formula	space group	system	method	remark	result
CsNiCl3	P63/mmc	-	vdW-DF-cx	-	ΔH<sub>f</sub> -1.50 eV/atom
Mn<sub>2</sub>LaBaO<sub>6</sub>	P4/mmm	FM ordering	DFT-PBEsol	-	electronic density of states near the Fermi level (within about 0.2 eV) 0.115 states/eV per atom; spin polarization ratio near the Fermi energy 99.79 %; maximum site-projected spin moment 3.012 μ_B
ZrTa<sub>2</sub>C<sub>3</sub>	I4/mmm	-	rSCAN	-	electronic density of states near the Fermi level (within about 0.2 eV) 0.280 states/eV per atom
Ge2BiSb3Te8	Cm	at 3 GPa	DFT-PBE	-	cell volume per atom 29.0 Å3/atom
CoNi2Si6	Immm	-0.5% biaxial strain in the (001) plane	MACE-MPA-0 (machine-learned potential)	-	cell volume per atom 13.2 Å3/atom
Ga<sub>2</sub>CS	R3m	-	DFT (LDA)	doubtful	lattice parameter a 3.472 angstrom; average nearest-neighbour interatomic distance 2.066 angstrom
ordered WS<sub>1.5</sub>Se<sub>0.5</sub>	Pmm2	-	GFN1-xTB (tight binding)	doubtful: it relaxed to a cell whose proportions differ from the given one's by over 8%	cell volume per atom 17.5 Å3/atom
Cd<sub>2</sub>Hf	Fd-3m	-	DFT (r2SCAN)	-	electronic density of states near the Fermi level (within about 0.2 eV) 1.114 states/eV per atom; isotropic shear modulus μ (Hill approximation) 51.72 GPa; Young's modulus (Voigt–Reuss–Hill average) 132.9 GPa; single-crystal elastic constant C11 169.0 GPa; single-crystal elastic constant C12 69.97 GPa; single-crystal elastic constant C44 53.26 GPa